Computed values

| compound | symmetry | system | theory | lattice contribution to the thermal conductivity [W m-1 K-1] | lattice thermal conductivity κ$_{pure}$ of isotopically pure material [W m-1 K-1] | lattice thermal conductivity at a grain size of 100 nm [W m-1 K-1] | lattice component of thermal diffusivity [mm²/s] | isochoric heat capacity Cv [MJ/(m³ K)] | heat-capacity-weighted anharmonic linewidth-to-frequency ratio in percent |
|---|---|---|---|---|---|---|---|---|---|
| AgGa3As2Se2 | P-4m2 | at 600 K | r2SCAN meta-GGA | 1.1 | 1.1 | 0.96 | 0.63 | 1.71 | 7.2 |